With DFT (r2SCAN), we obtain for tetragonal ordered Hf0.25Zr0.25Ti0.5O2 (P422, no. 89) (remark: doubtful) a harmonic average of the effective mass of holes over crystal directions of 2.735 m₀. With PBE0, we obtain for LiSbTi2O6 (R3) a computed bandgap energy of 4.11 eV. Calculations on the (11-20) trigonal YAlInN3 surface (P3m1, no. 156) (film thickness 8.1 Å) with DFT (PBEsol) yield an E_vac − E_CBM of 3.11 eV. Calculations on a (110) film of FeAl (about 8 Å thick) with DFT (PBEsol) yield an E_vac − E_F of 4.66 eV. Calculations on a Ru atom occupying an Ir lattice site (RuIr) (next to 2 Ir, 2 Ni and 6 Si) in monoclinic Ir2PtNiSi4 (Pm, no. 6) (1 in every 8 substituted) with DFT (PBEsol) yield an a of 5.326 Å, a cell parameter along the b axis of 3.456 Å, a cell parameter along the c axis of 6.022 Å, a mean distance between the dopant and its 10 nearest neighbours of 2.579 Å and a per-atom volume change ΔV/V_0 of -0.259 %. With DFT (PBE), we obtain for the (010) orthorhombic FeNiB2 surface (Amm2, no. 38) (film thickness 4.4 Å) a magnetization M of 0.43 μB per atom. With vdW-DF-cx, we obtain for monoclinic ordered MoS0.25Te1.75 (Pm, no. 6) a computed bandgap energy of 0.00 eV. With DFT (PBEsol), we obtain for monoclinic GaAl2N3 (Cm, no. 8) a mean atomic volume of 10.8 Å³ per atom. Calculations on the (0001) hcp Cu surface (P6_3/mmc, no. 194) (film thickness 10.3 Å) with DFT (r2SCAN) yield an E_vac − E_F of 4.86 eV. As measured, Cu (Fm-3m) has a work function of 4.47 eV (mean of several measurements). Calculations on a Cl atom occupying a S lattice site (ClS) (site 2 of 3) in trigonal ordered CdS0.75Te0.25 (P3m1, no. 156) (1 in every 12 substituted) with WC yield a computed E_gap (HOMO-LUMO) of 0.000 eV. Calculations on the (010) surface of lautite (CuAsS) (film thickness 7.5 Å) with DFT (PBEsol) yield an average distance from each atom to its closest neighbor of 2.231 Å, a film thickness (nucleus to nucleus) of 5.936 Å and a shortest interatomic distance of 2.189 Å. With PET-OMat-S (machine-learned potential), we obtain for cubic CuAuAgSn (F-43m, no. 216) a mean atomic volume of 18.2 Å³ per atom.